| compound | space group | system | method | remark | result |
|---|---|---|---|---|---|
| C54 Al₂Ru | - | point defect Sr_Ru, substitution level 1/8 | MN12-SX | doubtful | total spin moment ms of the cell 0.000 μB |
| β-zinc molybdate | - | point defect Rh_Mo, substitution level 1/4 | BLYP | - | total spin moment ms of the cell 3 μB; largest single-site spin moment (m_max) 1.183 μB |
| Sn₂ZrO₆ | No. 162 | point defect V_Sn (q = 0), calculated in a cell of 27 atoms | r²SCAN | - | total spin moment ms of the cell 4 μB; largest single-site spin moment (m_max) 0.483 μB |
| AlIn₅As₆ | No. 157 | point defect V_In (q = 0) (site 1 of 2), calculated in a cell of 36 atoms | BLYP | doubtful | total spin moment ms of the cell 0.000 μB; largest single-site spin moment (m_max) 0.000 μB |
| Ni₂GeO₄ (nickel germanate) | No. 141 | point defect Si_Ge, substitution level 1/4 | SOGGA | - | total spin moment ms of the cell 16 μB; largest single-site spin moment (m_max) 1.544 μB |
| AgCNS | No. 58 | point defect Cd_Ag, substitution level 1/8 | LDA | doubtful: the moment doesn't fit the electron count, so bands are partly filled on this k-mesh | total spin moment ms of the cell 0.751 μB; largest single-site spin moment (m_max) 0.341 μB |
| MnCs₃I₅ | No. 140 | point defect Ra_Cs (10-fold site), substitution level 1/12 | HLE17 | doubtful | total spin moment ms of the cell 0.205 μB; largest single-site spin moment (m_max) 4.382 μB |
| TlKRb₂Br₄ | No. 10 | point defect V_Br (q = 0) (next to 2 K, 3 Rb and 1 Tl), calculated in a cell of 32 atoms | PBEsol | - | total spin moment ms of the cell 1 μB; largest single-site spin moment (m_max) 0.171 μB |
| IrSc₃O₆ | No. 148 | point defect V_Sc (q = 0), calculated in a cell of 40 atoms | PBEsol | doubtful: two programs disagree under PBEsol | total spin moment ms of the cell 3 μB |
| ordered Sc₀.₅In₀.₅N | No. 26 | point defect V_N (q = 0) (site 2 of 2), calculated in a cell of 32 atoms | PBEsol | doubtful: the moment doesn't fit the electron count, so bands are partly filled on this k-mesh | total spin moment ms of the cell 0.630 μB; largest single-site spin moment (m_max) 0.035 μB |
| rock-salt tin selenide | No. 225 | point defect W_Sn, substitution level 1/16 | PBEsol+SOC | doubtful: the moment doesn't fit the electron count, so bands are partly filled on this k-mesh | total spin moment ms of the cell 2.494 μB; largest single-site spin moment (m_max) 1.662 μB; magnitude of the largest atomic orbital magnetic moment 0.220 μB |
| PtSn₂S₃Se₃ | No. 156 | point defect Sb_Sn (site 2 of 2), substitution level 1/8 | r²SCAN+rVV10 | doubtful: the moment doesn't fit the electron count, so bands are partly filled on this k-mesh | total spin moment ms of the cell 0.556 μB; largest single-site spin moment (m_max) 0.085 μB |
| SnCa₆O₈ | No. 225 | point defect Fe_Sn, substitution level 1/4 | r²SCAN | - | total spin moment ms of the cell 2 μB; largest single-site spin moment (m_max) 1.905 μB |
| PtCaSr | No. 216 | point defect V_Pt (q = 0), calculated in a cell of 48 atoms | PBEsol | doubtful: the moment doesn't fit the electron count, so bands are partly filled on this k-mesh | total spin moment ms of the cell 1.248 μB; largest single-site spin moment (m_max) 0.033 μB |
| ZnHgMg₂S₄ | No. 156 | point defect Tl_Hg, substitution level 1/4 | r²SCAN+D3(BJ) | doubtful: the moment doesn't fit the electron count, so bands are partly filled on this k-mesh | total spin moment ms of the cell 0.778 μB; largest single-site spin moment (m_max) 0.166 μB |
| delafossite silver aluminate | No. 166 | point defect Ni_Al, doped with 25% nickel | WC | - | total spin moment ms of the cell 1 μB; largest single-site spin moment (m_max) 0.778 μB |
| MoSc₂O₆ | No. 136 | point defect Sc_Mo (q = 0), calculated in a cell of 36 atoms | r²SCAN+D3(BJ) | - | total spin moment ms of the cell 2.945 μB; largest single-site spin moment (m_max) 0.498 μB |
| sillimanite (Al2SiO5) | Pnma | Ni substituting for Al (6-fold site), 1 in 8 | r²SCAN | doubtful | total spin moment ms of the cell 3 μB |
| CoSrO₆At | No. 149 | point defect Oᵢ (q = 0), calculated in a cell of 27 atoms | PBEsol | - | total spin moment ms of the cell 2.065 μB; largest single-site spin moment (m_max) 0.722 μB |
| BNbO₄ | No. 216 | point defect N_O, substitution level 1/16 | PBEsol | - | total spin moment ms of the cell 1 μB; largest single-site spin moment (m_max) 0.429 μB |
| Mg₃BN₃ (magnesium boron nitride) | No. 123 | point defect Sn_B, substitution level 1/4 | TASK | - | total spin moment ms of the cell 1 μB; largest single-site spin moment (m_max) 0.125 μB |
| AlKS₂ | No. 5 | point defect Zn_Al (site 2 of 2), substitution level 1/8 | LDA | - | total spin moment ms of the cell 0.951 μB; largest single-site spin moment (m_max) 0.154 μB |
| Al₂Pu | No. 227 | point defect V_Al (q = 0), calculated in a cell of 24 atoms | TM | doubtful: the cell isn't fully relaxed | total spin moment ms of the cell 10.67 μB; largest single-site spin moment (m_max) 5.223 μB |
| InSn2Br5 | Fmmm | Pb substituting for In, 1 in 4 | PBEsol | doubtful: the moment doesn't fit the electron count, so bands are partly filled on this k-mesh | total spin moment ms of the cell 0.505 μB; largest single-site spin moment (m_max) 0.045 μB |
| Hg2ZnSTe2 | P3m1 | Cu substituting for Hg (next to 4 Te), 1 in 8 | PBEsol | doubtful: the moment doesn't fit the electron count, so bands are partly filled on this k-mesh | total spin moment ms of the cell 0.639 μB; largest single-site spin moment (m_max) 0.083 μB |
| zinc-blende ZnSe | - | point defect Ni_Zn, doped with 12.5% nickel | AK13 | - | total spin moment ms of the cell 2 μB; largest single-site spin moment (m_max) 1.313 μB |
| ZrSnPtS6 | P3m1 | Sb substituting for S (site 2 of 6), 1 in 24 | LDA | doubtful | total spin moment ms of the cell 0.016 μB; largest single-site spin moment (m_max) 0.005 μB |
| chalcopyrite-type CuPN₂ | - | point defect Ru_Cu, doped with 25% ruthenium | r²SCAN | - | total spin moment ms of the cell 1 μB; largest single-site spin moment (m_max) 0.654 μB |
| FePdCl₄ | No. 82 | point defect Cr_Fe, substitution level 1/4 | r²SCAN+rVV10 | doubtful: the moment doesn't fit the electron count, so bands are partly filled on this k-mesh | total spin moment ms of the cell 14.12 μB; largest single-site spin moment (m_max) 3.676 μB |
| MnSc₂MgO₆ | No. 148 | point defect Ca_Mg, substitution level 1/4 | r²SCAN | - | total spin moment ms of the cell 12 μB; largest single-site spin moment (m_max) 2.647 μB |
| ZnBe₃Se₄ | No. 215 | point defect Ag_Zn, substitution level 1/8 | PBEsol | doubtful | total spin moment ms of the cell 0.209 μB; largest single-site spin moment (m_max) 0.029 μB |
| Cs₃TeO₃F₃ | No. 146 | point defect Cl_O, substitution level 1/9 | r²SCAN | - | total spin moment ms of the cell 1 μB; largest single-site spin moment (m_max) 0.162 μB |